Computed values

According to LDA, tetragonal FeIr4In3 (space group P4/mmm) (+1.2% biaxial strain parallel to (001)) (remark: doubtful) has a spin-orbit-induced magnetic anisotropy energy (positive for an easy axis) of 0.487 meV/atom and a uniaxial magnetocrystalline anisotropy constant K_u (positive for easy axis) of 5.049 MJ/m³.